Simulation summary

GGA-PBEsol gives a S_i center in low quartz (silicon(IV) oxide) (at the energy minimum of the migration path) (remark: a rival form or path lies close; not checked against measurements) a relaxation volume of the defect with charge 0 of 38.5 Å³.

rev-vdW-DF2 gives F adatom on the Ir(111) surface with an initial O areal density of 7.8 nm⁻² (supercell area of 1.03 nm²) (remark: this method missed its lab check on clean surfaces) an adsorption energy E_ads (negative = bound) of -3.30 eV and a ΔΔE_ads vs. clean surface (positive = weaker binding) of 0.34 eV.

HSE06 + a hydrogenic model with r2SCAN's band mass predicts that P on Cd's site in wurtzite CdSe [P63mc] (remark: spin-orbit coupling matters here, and is left out) has a (+/0) thermodynamic transition level above the valence band edge of 1.57 eV and a (+/0) thermodynamic transition level below the conduction band edge of 0.02 eV.

r2SCAN+rVV10//rev-vdW-DF2 predicts that the CH3C(O)2CHC(CH2)O* + O* → CH3C(O)2CHC(CH)O* + OH* step on the (110) surface of Mo (remark: not checked against measurements) has a reaction energy with each species adsorbed separately of 0.96 eV.

r2SCAN ΔSCF predicts that a Vac_N center in beta-trisilicon tetranitride [P63/m, No. 176] (charge +3, on the N site with 3 Si at 1.73 Å, atom: Si with 3 N at 1.66 Å, 2.4 Å from the defect) (remark: such values missed their lab check; the frozen core may make Si's shifts 10 to 20% too large) has a Si 2p BE shift vs. pristine crystal of 2.11 eV, an initial-state contribution to the Si 2p core-level shift relative to the perfect crystal of 2.22 eV and a final-state term of the Si 2p CLS (referenced to the defect-free bulk) of -0.11 eV.

r2SCAN+rVV10 gives a 2-atom Rh cluster on TiN(111), with a full layer of O in the places of the next N, and H on one O in three (lowest-energy structure lying parallel to the surface) (remark: an idealized termination) a minimum Rh–Rh distance within the cluster of 2.29 angstrom, a d_min(O_surf) of 2.10 angstrom, a net Bader charge of the cluster of 0.22 e, a cluster net spin magnetic moment from Hirshfeld analysis of 3.6 Bohr magnetons and an adhesion energy relative to the free cluster frozen in its supported geometry (positive = bound) of 1.94 eV.

r2SCAN+rVV10//rev-vdW-DF2 predicts that the reaction cyclo[C(CH2CH3)CH2CH2CH2CH]* → cyclo[C(CH2CH3)CH2CH2CHCH]* + H* on Al/Co-terminated CoAl(110) (remark: the same calculation in rev-vdW-DF2 missed its lab check; the slab's lower magnetic state isn't used) has a forward activation barrier from the adsorbed reactant of 0.20 eV and an energy of the activated complex relative to the reactant in the gas phase of -1.14 eV.

PBE0-D3(BJ) on r2SCAN+rVV10 geometries gives the reaction Al-O + H2S → Al-SH + H-O of one molecule with one Al-O bond in a-Al2O3 (bond selected as typical, Al–O distance 1.82 Å, first shell of 5 O for the attacked Al and 3 Al for the leaving O, Al–O–Al angles involving the bond 118°, 132°) (remark: barely checked against measurements; a learned potential made the glass; other bonds change too; probably about 0.2 eV too low, to judge by coupled cluster on molecules; the search is unsure in glasses with a metal; the attacked bond doesn't fully break; includes a lasting rearrangement of the glass) a ΔE‡ (relative to the separated gas molecule and glass) of 4.06 eV.